Calculated properties

1. pristine (1̄11) facet of m-HfO₂, C atom (bonded to O and Mo, and to O of the surface) of intact adsorbed Mo(CO)6, adsorbed at an areal density of 0.76/nm²: HSE06 ΔSCF on r2SCAN+rVV10 geometries (remark: its lab check passed, but had no case like this; less sure, as electrons probably drifted into a level that the hole pulls down) C 1s XPS binding energy referred to the vacuum level of the surface before adsorption and calibrated to a single measured peak 292.38 eV
2. α-cristobalite SiO₂(101) surface with 4.9 single silanol groups per nm², C atom (in C6H17HfN2; bonded to 3 H and C; one of 2 alike) of the adsorbed product of the step O-Hf(NEtMe)3* + H2 → O-HfH(NEtMe)2* + HNEtMe (earlier: Hf(NEtMe)4 binds at O-H and loses NEtMe as HNEtMe), adsorbed at an areal density of 0.61/nm²: HSE06 ΔSCF on r2SCAN+rVV10 geometries (remark: its lab check passed, but had no case like this; the product may have lower forms) C 1s XPS binding energy referred to the vacuum level of the surface before adsorption and calibrated to a single measured peak 289.75 eV
3. Mo(110) surface with a 1/2 ML (2×1) oxygen overlayer in threefold sites, C atom (bonded to H, 2 C and Ru; one of 5 alike) of intact adsorbed RuCpEt(CO)2, adsorbed at an areal density of 0.89/nm²: PBEsol ΔSCF on r2SCAN+rVV10 geometries (remark: its lab check passed, but had no case like this) C 1s XPS peak position on a Fermi-referenced binding-energy scale calibrated with one measured line 284.66 eV
4. clean (0001) surface of ruthenium, C atom (bonded to H and 2 C, and to 2 Ru of the surface) of intact adsorbed (benzene)(1,3-cyclohexadiene)ruthenium, adsorbed at an areal density of 0.99/nm²: r2SCAN ΔSCF on r2SCAN+rVV10 geometries (remark: its lab check passed, but had no case like this; partly dissociated, with a bond stretched by over 18%; at best metastable, as a reacted form is lower) C 1s XPS peak position on a Fermi-referenced binding-energy scale calibrated with one measured line 284.66 eV
5. pristine CoSi₂(111) terminated by a complete Si–Co–Si triple layer, C atom (in CH3; bonded to 3 H, and to Si of the surface) of reacted ZnMe2 (split into CH3Zn (on Co) and CH3 (on Si)), adsorbed at an areal density of 0.91/nm²: r2SCAN ΔSCF on r2SCAN+rVV10 geometries (remark: its lab check passed, but had no case like this; other products may be lower) C 1s XPS peak position on a Fermi-referenced binding-energy scale calibrated with one measured line 283.16 eV
6. bare (110) face of RuAl, C atom (bonded to H and 2 O, and to Ru of the surface) of intact adsorbed HCOOH, adsorbed at an areal density of 1.00/nm²: r2SCAN ΔSCF on r2SCAN+rVV10 geometries (remark: its lab check passed, but had no case like this; at best metastable, as a reacted form is lower) C 1s XPS peak position on a Fermi-referenced binding-energy scale calibrated with one measured line 286.59 eV
7. InGaZnO₄ (amorphous, bare surface), C atom (bonded to 4 C) of intact adsorbed dicobalt hexacarbonyl tert-butylacetylene, adsorbed at an areal density of 0.86/nm²: HSE06 ΔSCF on r2SCAN+rVV10 geometries (remark: its lab check passed, but had no case like this; one small patch, and a learned potential made the glass) C 1s XPS binding energy referred to the vacuum level of the surface before adsorption and calibrated to a single measured peak 290.99 eV
8. a-Al₂O₃ (7.2 OH/nm²), C atom (bonded to 3 H and In; one of 3 alike) of intact adsorbed InMe3, adsorbed at an areal density of 0.90/nm²: HSE06 ΔSCF on r2SCAN+rVV10 geometries (remark: its lab check passed, but had no case like this; one small patch, and a learned potential made the glass; the surface is metastable, as it has a lower form; at best metastable, as a reacted form is lower; a bond of the surface opens) C 1s XPS binding energy referred to the vacuum level of the surface before adsorption and calibrated to a single measured peak 287.94 eV
9. clean (111) surface of iridium, C atom (bonded to 3 H and O) of intact adsorbed MeOH, adsorbed at an areal density of 0.98/nm²: RPBE ΔSCF on r2SCAN+rVV10 geometries C 1s XPS peak position on a Fermi-referenced binding-energy scale calibrated with one measured line 285.96 eV
10. bare (110) face of NiAl, C atom (in CO; bonded to O, and to Ni of the surface) of reacted Cr(CO)6 (split into C5CrO5 (on Al and Ni) and CO (on Ni)), adsorbed at an areal density of 1.08/nm²: RPBE ΔSCF on r2SCAN+rVV10 geometries (remark: its lab check passed, but had no case like this; other products may be lower) C 1s XPS peak position on a Fermi-referenced binding-energy scale calibrated with one measured line 285.97 eV
11. clean (111) surface of copper, C atom (in C6H16NSi; bonded to H, N and 2 C; one of 2 alike) of reacted SiH3(NiPr2) (split into C6H16NSi (on Cu) and H (on Cu)), adsorbed at an areal density of 1.14/nm²: RPBE ΔSCF on r2SCAN+rVV10 geometries (remark: its lab check passed, but had no case like this; other products may be lower; the hole is probably overscreened in this small cell; a charge-transfer final state, so the main line may lie higher) C 1s XPS peak position on a Fermi-referenced binding-energy scale calibrated with one measured line 286.12 eV
12. amorphous Si3N4 with 4.3 NH2 and 4.3 NH per nm², C atom (bonded to 2 H and 2 C; one of 2 alike) of intact adsorbed butanal, coverage 0.86 per nm²: r2SCAN ΔSCF on r2SCAN+rVV10 geometries (remark: its lab check passed, but had no case like this; one small patch, and a learned potential made the glass; the surface is metastable, as it has a lower form; at best metastable, as a reacted form is lower) C 1s XPS binding energy referred to the vacuum level of the surface before adsorption and calibrated to a single measured peak 289.54 eV
13. gaseous phenol, C atom (bonded to O and 2 C), isolated molecule: RPBE ΔSCF on r2SCAN+rVV10 geometries vacuum-referenced C 1s core-level binding energy calibrated against one experimental peak 291.90 eV, shift in C 1s core ionisation energy relative to carbon attached to 4 H in CH₄ gas 1.06 eV
14. bare (101̄0) face of AlN, C atom (bonded to O, and to Al of the surface) of intact adsorbed CO, adsorbed at an areal density of 1.08/nm²: PBEsol ΔSCF on r2SCAN+rVV10 geometries (remark: its lab check passed, but had no case like this; less sure, as electrons probably drifted into a level that the hole pulls down) C 1s XPS binding energy referred to the vacuum level of the surface before adsorption and calibrated to a single measured peak 292.75 eV